Calculated properties

Q: What does DFT-PBEsol give for interstitial H at the 1/2⟨110⟩ edge dislocation in Pd (Fm-3m) (Burgers vector 1/2⟨110⟩, line along ⟨112⟩, glide plane (111), one defect per 9.5 Å of line)?
A: The distance from H to its nearest atom (in the bulk) is 1.96 Å and the Löwdin charge of H (in the bulk) is -0.11 e.